Simulation summary

Formula  System  Functional  Remark  Precursor-state adsorption energy before reaction (negative = bound) [eV]  Energy of the product relative to the separated reactants [eV]
H-terminated Si(001)-(2×1) except at the reaction site  reaction C2H4(g) → C2H4* (addition to dangling bonds; one C atom bonds to each site) at the two atoms of one dimer (bare Si and bare Si), 2.36 nm² slab cell  HSE06-D3(BJ)//r²SCAN+rVV10 with a CCSD(T) cluster correction  not checked against measurements  -0.50  -2.28